We ran r2SCAN+rVV10 on the reaction O-Hf(C5H5)(NMe2)2* → O-Hf(C5H5)(NMeCH2)* + HNMe2 (hydrogen transfer between ligands; following O-H* + HfCp(NMe2)3 → O-Hf(C5H5)(NMe2)2* + HNMe2; the grafted Hf is bonded to one O of the surface) on α-cristobalite SiO2(101) with single silanols (one OH per surface Si) at 4.9 per nm² (1.63 nm² cell) and found that its ΔE_ZPE of activation is -0.13 eV.